First-principles data

compound, space group, case, method, remark, result
FeV2S4, "C2/m, no. 12", -, hybrid DFT (HSE06), doubtful: the cell isn't fully relaxed, calculated VBM–CBM gap 0.98 eV
MnNi2Zn, "R-3m, no. 166", lattice parameters set to MnIr2Zn values, DFT (PBEsol), -, magnetization M 0.00 μB per atom
Fe4CuAl5, "P4/mmm, no. 123", -, rMS-RPBEl, -, magnetization M 0.16 μB per atom
SrCaZnP2, Cmc21, -3% biaxial strain in the (001) plane, hybrid DFT (HSE06), -, longest P bond length in the first coordination shell 3.064 angstrom; out-of-plane strain ε⊥ for the (001) orientation 3.365 %